Crystal	System	Method	Remark	Result
a-In–Ga–Zn–O with cation ratio In:Ga:Zn = 2:1:3	O atom (neighbours Ga at 1.95 Å (which has 5 O), Zn at 2.11 Å (3 O), In at 2.34 Å (5 O), In at 2.36 Å (6 O), In at 2.46 Å (5 O); 2.1 Å from the defect) at an O vacancy (charge 0; the missing O was bonded to 2 In and 1 Zn; nearest metals Zn at 1.3 Å, In at 2.1 Å, In at 2.2 Å, Ga at 2.9 Å and Ga at 3.0 Å)	LAK ΔSCF on r2SCAN geometries	not checked against measurements; a learned potential made the glass	core-level O 1s binding-energy shift (relative to its element's mean in the defect-free film) 0.11 eV
the reaction SiHCl3* → SiHCl2* + Cl* on Si-terminated Mo3Si(110) precovered with 7.4 Br per nm²	1.35 nm² cell	RPBE//rev-vdW-DF2	the barrier may be too high, as the path starts above the reactants' lowest state; the layer rearranges into a higher form than its reference, and a lower one may exist; a lower path may have been missed; the reactant is unbound in this method, so this means little	activation barrier from the adsorbed reactant 3.43 eV